r²SCAN run on MgZn5S5Se in P3m1, No. 156, tellurium replacing selenium (Te_Se), 1 in 4 finished: energy of substitution = 1.0 eV
HSE run on CuBSSe in I212121, Si substituting for B, 1 in 10 (remark: doubtful: it includes the strain energy of another functional's geometry) finished: energy of substitution = 1.8 eV
SevenNet-l3i5 (machine-learned potential) run on ZrGeO4 in I41/a, No. 88, rhenium replacing germanium (Re_Ge), 1 in 8 finished: energy of substitution = 1.9 eV
GGA-PBEsol run on hexagonal WC in P-6m2, In substituting for W, 1 in 18 finished: energy of substitution = 5.8 eV
GGA-PBEsol run on Ni5B3 in Fmmm, Pt substituting for Ni (4-fold site), 1 in 20 finished: energy of substitution = 1.3 eV
r²SCAN run on GaSb-I, tellurium replacing gallium (Te_Ga), 1 in 16 (remark: doubtful) finished: energy of substitution = 2.6 eV
r2SCAN+SOC run on ordered Mg0.5Hg0.5Se in P1, No. 1, antimony replacing mercury (Sb_Hg) (site 1 of 2), 1 in 8 (remark: doubtful: it includes the strain energy of another functional's geometry) finished: energy of substitution = 1.4 eV
r2SCAN+SOC run on infinite-layer SrCuO2, tin replacing copper (Sn_Cu), 1 in 8 (remark: doubtful) finished: energy of substitution = -0.8 eV
PET-OMat-S (machine-learned potential) run on YSc5InN7 in R3m, Ti substituting for Sc (site 2 of 5), 1 in 15 finished: energy of substitution = 0.5 eV
r²SCAN run on SnBiSe in P3m1, No. 156, lead replacing bismuth (Pb_Bi) (next to 3 Bi and 3 Se), 1 in 8 (remark: doubtful: it includes the strain energy of another functional's geometry) finished: energy of substitution = 0.1 eV
r2SCAN+SOC run on Mg2Rh3In in P4/mmm, No. 123, aluminum replacing indium (Al_In), 1 in 4 finished: energy of substitution = -1.1 eV
HSE run on CsYZnSe3 in Cmcm, No. 63, bismuth replacing selenium (Bi_Se) (4-fold site), 1 in 18 (remark: doubtful: it includes the strain energy of another functional's geometry) finished: energy of substitution = 3.7 eV